Computed values

At the r2SCAN level, Cu₃YSr₂O₇ (Pmmm) shows a volume per atom of 12 Å³ per atom.
According to r2SCAN, In₅P₃S₃ (Pmm2) has a total magnetic moment per atom of 0.0 Bohr magnetons per atom.
At the r2SCAN level, Co₅Fe₅Mo₂Y (P1̄) shows a ΔHf of 0.0 eV/atom.
At the HSE06 level, BiPdLa (F4̄3m) shows a highest Γ-point phonon frequency without LO–TO splitting (HSE06) of 129 cm⁻¹, an integrated molar absorption coefficient of the strongest IR line at the HSE06 level of 211 km/mol per formula unit, a volume-normalized sum of all IR mode intensities calculated with HSE06 of 2.57 km/mol per Å³, a fraction of the total IR intensity in the strongest line (HSE06) of 100 % and a frequency ω of the mode with the highest IR intensity at the HSE06 level of 129 cm⁻¹.
According to Boltzmann equation in the hybrid HSE06, alpha-V₂Cu₃O₈ (P1̄) has a coherence (tunnelling) conductivity normalised to total κL at 300 K (HSE06 + BTE) of 4.61 % and a mean phonon Γ/ω (HSE06, 300 K) of 1.7 %.
According to r2SCAN, orthorhombic W₃Y₂O₁₂ has a density of 4.27 g/cm³, a formation energy with respect to competing phases of 17 meV atom⁻¹ and a crystal binding energy relative to isolated atoms of 6.74 eV/atom. Experimentally, it has a density of 4.4 g/cm³.
At the r2SCAN+U level, Fe2P2O7 (P-1) shows a ΔHf of -2.2 eV/atom.
According to r2SCAN, PtRhSr₄ (C2/c) has a bulk elastic modulus of 31 GPa.